First-principles data

## p(2×2)-O/Ir(111) (0.25 ML, fcc hollow), surface Ir atom (bonded to 9 Ir, and to O of the adsorbate; 1.2 Å below the adsorbate-free surface's top heavy atom) beside intact adsorbed iPrOH, coverage 0.98 per nm²
RPBE ΔSCF on r2SCAN+rVV10 geometries results
binding energy E$_{b}$ of the iridium 4f7/2 level with respect to the Fermi energy after calibration to one experimental line: 60.48 eV
ΔBE(Ir 4f7/2) vs. the substrate peak: -0.33 eV